Zn$_2$ZrON$_2$ in P6$_3$mc, no. 186 by r2SCAN meta-GGA => ΔE$_f$ -1.24 eV per atom
wolframite-type nickel(II) molybdate by HSE06 hybrid DFT => ΔE$_f$ -1.79 eV per atom; vs measured: NiMoO4 (C2/m): formation enthalpy -251.3 kcal/mol, or -1.816 eV/atom (298 K)
Cd$_2$Zn$_2$TeSe$_3$ in C2, no. 5 by r2SCAN+rVV10 => ΔE$_f$ -0.70 eV per atom
rutile zinc difluoride in P4$_2$/mnm, no. 136 by r2SCAN meta-GGA => ΔE$_f$ -2.59 eV per atom; vs measured: formation enthalpy -736.4 kJ/mol (298 K)
Tm2ZrN3 in P-3m1 by r2SCAN meta-GGA => ΔE$_f$ -2.10 eV per atom
copper platinum oxide (Cu$_6$PtO$_8$) in C2/m, no. 12 by r2SCAN meta-GGA => ΔE$_f$ -0.70 eV per atom
intermetallic Hf$_2$CuAl$_9$ in P4/mmm, no. 123 by r2SCAN meta-GGA => ΔE$_f$ -0.27 eV per atom
barium calcium telluride (Ba$_2$CaTe$_3$) in P$\bar{3}$m1, no. 164 by r2SCAN+rVV10 => ΔE$_f$ -2.03 eV per atom
Ba$_2$CBi in P1, no. 1 by r2SCAN+rVV10 => ΔE$_f$ -0.77 eV per atom
Cs$_4$RbBiNbO$_3$ in P2$_1$/c, no. 14 by r2SCAN+rVV10 => ΔE$_f$ -1.58 eV per atom
barium magnesium phosphide (BaMg$_2$P$_2$) in Pnma, no. 62 by HSE06 hybrid DFT => ΔE$_f$ -1.04 eV per atom
gold indium oxide (AuInO$_2$) in P6$_3$/mmc, no. 194 by r2SCAN meta-GGA => ΔE$_f$ -1.17 eV per atom
intermetallic MnFe$_4$Co$_2$Al in Pmma, no. 51 by r2SCAN meta-GGA => ΔE$_f$ -0.20 eV per atom
orthorhombic lutetium molybdate by r2SCAN meta-GGA => ΔE$_f$ -2.70 eV per atom
lithium lanthanum magnesium oxide (LiLa$_3$MgO$_6$) in R$\bar{3}$c, no. 167 by r2SCAN meta-GGA => ΔE$_f$ -3.28 eV per atom
Zr7Sn15TcSbO48 in P1 by r2SCAN meta-GGA => ΔE$_f$ -2.27 eV per atom
nickel silicide (Ni$_7$Si$_{16}$) in Fm$\bar{3}$m, no. 225, non-spin-polarized by r2SCAN meta-GGA => ΔE$_f$ -0.26 eV per atom
ZnAuF7 in Imma by r2SCAN+rVV10 => ΔE$_f$ -1.54 eV per atom
calcium iridium silicide (CaIrSi) in Pnma, no. 62 by r2SCAN meta-GGA => ΔE$_f$ -0.85 eV per atom
Bi$_{14}$O$_{16}$(SO$_2$)(SO$_4$)$_4$ in C2, no. 5 by r2SCAN+rVV10 => ΔE$_f$ -1.45 eV per atom
intermetallic HfGa$_2$Al in P$\bar{3}$m1, no. 164 by r2SCAN meta-GGA => ΔE$_f$ -0.38 eV per atom
MoReON$_3$H$_2$ in Pm, no. 6 by r2SCAN+rVV10 => ΔE$_f$ -0.74 eV per atom
K$_2$PdSiTe$_4$ in I4/mcm, no. 140 by r2SCAN+rVV10 => ΔE$_f$ -0.69 eV per atom
Sr$_2$Ni$_2$GeP in Aem2, no. 39 by r2SCAN meta-GGA => ΔE$_f$ -0.77 eV per atom
Mg$_{12}$W$_{11}$SeO$_{48}$ in C2, no. 5 by r2SCANh => ΔE$_f$ -2.53 eV per atom
RbZr$_2$OTeSe in P4/mmm, no. 123 by r2SCAN+rVV10 => ΔE$_f$ -1.84 eV per atom
Cs$_8$Sn$_7$TeI$_8$O$_{48}$ in C2, no. 5 by r2SCAN meta-GGA => ΔE$_f$ -1.11 eV per atom
copper nickel iridium telluride (CuNi$_{40}$IrTe$_{32}$) in Pm, no. 6 by r2SCAN meta-GGA => ΔE$_f$ -0.15 eV per atom
potassium iridium oxide (KIrO$_2$) in P6$_3$/mmc, no. 194 by r2SCAN meta-GGA => ΔE$_f$ -1.12 eV per atom
wollastonite-1A (monocalcium silicate) by r2SCAN meta-GGA => ΔE$_f$ -3.28 eV per atom; vs measured: formation enthalpy -377.9 kcal/mol (wollastonite, 298 K)
vanadium metal (V) in Im$\bar{3}$m, no. 229, non-spin-polarized by r2SCAN meta-GGA => ΔE$_f$ 0.00 eV per atom
nickel cadmium zinc boride (Ni$_6$CdZnB$_4$) in C2/m, no. 12 by r2SCAN meta-GGA => ΔE$_f$ -0.24 eV per atom